Computed values

crystal; method; remark; ΔE for adatom–surface atom exchange [eV]
isolated Ru adatom on one Pd layer pseudomorphic with Cu(111); r²SCAN+rVV10; "a lower site may have been missed; the adatom is metastable, as it's lower once it enters or rearranges the surface; the adatom is partly embedded, or the surface buckles under it; the added element's arrangement is assumed"; -0.867
a single Ru adatom on Ta(100); r²SCAN+rVV10; -; 1.403
single Mo adatom on Co(0001) with Ge in a quarter of its top layer; RPBE; "functionals disagree on its spin; the added element's arrangement is assumed"; -1.568
single W adatom on Ru(0001) with Si in a quarter of its top layer; PBEsol; the added element's arrangement is assumed; -0.493
a single W adatom on W(110) with Ge in a quarter of its top layer; r²SCAN+rVV10; the added element's arrangement is assumed; -2.653
single Cu adatom on Mo(110) with Zn in a quarter of its top layer; r²SCAN+rVV10; the added element's arrangement is assumed; -0.144
single Cu atom adsorbed on Al(111); r²SCAN+rVV10; -; -0.345